DFT results

| Formula | System | Functional | Remark | Result |
|---|---|---|---|---|
| the reaction AlH3(N(CH3)3)* → AlH2(N(CH3)3)* + H* on Al/Rh-terminated RhAl(110) | - | RPBE//rev-vdW-DF2 | it probably has a faster way to split | E_TS − E_IS, with the adsorbed reactant as initial state 0.07 eV; E_TS − E(gas-phase reactant) -2.17 eV |
| decomposition of surface-bound MoOF to surface-bound MoF and oxygen adatom on Mo(111) | - | optB88-vdW//rev-vdW-DF2 | the same calculation in rev-vdW-DF2 missed its lab check | E_TS − E_IS, with the adsorbed reactant as initial state 0.80 eV |
| splitting of CH3C(C)CC(CH3)CO* into co-products CH3C(C)CCCH3* and CO* on the (10-11) face of ruthenium | - | r2SCAN+rVV10//rev-vdW-DF2 | the same calculation in rev-vdW-DF2 missed its lab check | E_TS − E_IS, with the adsorbed reactant as initial state 1.15 eV |
| SiBr3CH3_ads → SiBr2CH3_ads + Br_ads on silicon-terminated TiSi2(111) with the C54 structure | - | r2SCAN+rVV10//rev-vdW-DF2 | the same calculation in rev-vdW-DF2 missed its lab check | E_TS − E_IS, with the adsorbed reactant as initial state 0.60 eV; E_TS − E(gas-phase reactant) 0.12 eV |
| elementary step Ti(CH2)Cl3* → TiCl3* + CH2* on Al-terminated γ-phase TiAl(110) | - | RPBE//rev-vdW-DF2 | the saddle has no imaginary mode on a rigid slab | E_TS − E_IS, with the adsorbed reactant as initial state 0.16 eV |
| the reaction Al(CH2CHCH2)Cl2* → AlCl2* + CH2CHCH2* on Al/Ni-terminated NiAl(110) | - | RPBE//rev-vdW-DF2 | - | E_TS − E_IS, with the adsorbed reactant as initial state 0.44 eV; E_TS − E(gas-phase reactant) -0.18 eV |
| dissociation step *Ir(CH2CHCH2)2(CH2CHCH) → *Ir(CH2CHCH2)2 + *CH2CHCH on the (110) facet of IrAl terminated by both Al and Ir | - | RPBE//rev-vdW-DF2 | - | E_TS − E_IS, with the adsorbed reactant as initial state 0.53 eV |
| the reaction Mo(NH2)(HF)F* → Mo(NH2)F* + HF* on Mo/N-terminated β-Mo2N(001) | - | rev-vdW-DF2 | this method missed its lab check | E_TS − E_IS, with the adsorbed reactant as initial state 0.10 eV |
| reaction Rh(C2H4)(Cp)* → Rh(Cp)* + C2H4* on Rh(211) | - | r2SCAN+rVV10//rev-vdW-DF2 | the same calculation in rev-vdW-DF2 missed its lab check; the slab's lower magnetic state isn't used | E_TS − E_IS, with the adsorbed reactant as initial state 0.31 eV |
| fragmentation of surface-bound Al(N(CH3)2)I2 into AlI2 and N(CH3)2 adsorbates on the aluminum-terminated (110) facet of Al3Ti | - | RPBE//rev-vdW-DF2 | - | E_TS − E_IS, with the adsorbed reactant as initial state 0.75 eV; E_TS − E(gas-phase reactant) -0.61 eV |
| the reaction CH3CH2CH2CH3* → CH3CH2CH2CH2* + H* on Si-terminated NbSi2(10-12) | - | rev-vdW-DF2 | this method missed its lab check; the surface itself rearranges | E_TS − E_IS, with the adsorbed reactant as initial state 1.20 eV; E_TS − E(gas-phase reactant) 0.80 eV |
| CHCHC* dissociation to CHC* + CH* on NiSi2(111)-Si | - | rev-vdW-DF2 | this method missed its lab check; a much lower path may exist | E_TS − E_IS, with the adsorbed reactant as initial state 2.62 eV |
| elementary step CH3CH* → CH2CH* + H* on the Si-terminated (011) surface of PtSi (axes b < a < c) | - | rev-vdW-DF2 | this method missed its lab check | E_TS − E_IS, with the adsorbed reactant as initial state 0.41 eV |
| Mo–F bond cleavage (MoF* → Mo* + F*) on the Si termination of hexagonal MoSi2(10-11) | - | optB88-vdW//rev-vdW-DF2 | the same calculation in rev-vdW-DF2 missed its lab check; the saddle has no imaginary mode on a rigid slab; an earlier saddle may be higher | E_TS − E_IS, with the adsorbed reactant as initial state 1.03 eV |
| reaction TiCpNCl* → TiCpN* + Cl* on N/Ti-terminated TiN(100) | - | RPBE//rev-vdW-DF2 | - | E_TS − E_IS, with the adsorbed reactant as initial state 1.07 eV |
| reaction Al(Me-amd)(CH3)* → Al(Me-amd)* + CH3* on Al-terminated θ-CuAl2(001) | Me-amd: N,N'-dimethylacetamidinate | rev-vdW-DF2 | this method missed its lab check; the barrier may be too low, as DFT didn't follow the whole path | E_TS − E_IS, with the adsorbed reactant as initial state 1.22 eV |
| Al(C2H5)(a) → Al(a) + C2H5(a) on the (111) face of Al3Sc exposing both Al and Sc | - | RPBE//rev-vdW-DF2 | - | E_TS − E_IS, with the adsorbed reactant as initial state 1.38 eV |
| CH3CHCH2(a) → CH2CHCH2(a) + H(a) on CoAl(110)-Al/Co | - | rev-vdW-DF2 | this method missed its lab check | E_TS − E_IS, with the adsorbed reactant as initial state 0.52 eV; E_TS − E(gas-phase reactant) -0.87 eV |
| HCN(ads) → CH(ads) + N(ads) on NiSi(010) (Ni/Si termination, b < a < c) | - | RPBE//rev-vdW-DF2 | - | E_TS − E_IS, with the adsorbed reactant as initial state 1.26 eV; E_TS − E(gas-phase reactant) 0.07 eV |
| surface decomposition of AlHBr* to AlBr* + H* on the Al termination of Al3Ta(110) | - | rev-vdW-DF2 | this method missed its lab check; the top lies below the separated reactants or products | E_TS − E_IS, with the adsorbed reactant as initial state 0.48 eV |
| surface reaction cyclo[C(CH2CH3)(O)CHCHCHCH](ads) → EtCp(ads) + O(ads) on Ir(111) | - | rev-vdW-DF2 | this method missed its lab check | E_TS − E_IS, with the adsorbed reactant as initial state 0.89 eV |
| splitting of CH3C(CH)NC(CH3)(O)NC(CH2)CH2* into co-products CH3C(CH)NC(CH3)O* and CH2C(CH2)N* on the (111) face of copper | - | r2SCAN+rVV10//rev-vdW-DF2 | the same calculation in rev-vdW-DF2 missed its lab check | E_TS − E_IS, with the adsorbed reactant as initial state 0.41 eV |
| Ta(NH3)Cl* isomerization to Ta(HCl)(NH2)* on ε-TaN(10-11) (N termination) | - | RPBE//rev-vdW-DF2 | only an estimate, as no saddle converged | E_TS − E_IS, with the adsorbed reactant as initial state 1.72 eV |
| the reaction CH3CHC(CH)CHCHCH* → CHCHCHCCH* + CH3CH* on Si-terminated CoSi2(111) | - | RPBE//rev-vdW-DF2 | - | E_TS − E_IS, with the adsorbed reactant as initial state 0.97 eV |
| the reaction Ta(CH2)(CH3)2Cl2* → Ta(CH3)2Cl2* + CH2* on Si-terminated TaSi2(10-12) | - | rev-vdW-DF2 | this method missed its lab check; the barrier may be far too high, as the path may not begin at the reactant's lowest pose | E_TS − E_IS, with the adsorbed reactant as initial state 0.91 eV |
| the reaction CCHCC* → CHC* + C2* on Co(0001) | - | RPBE//rev-vdW-DF2 | - | E_TS − E_IS, with the adsorbed reactant as initial state 1.25 eV |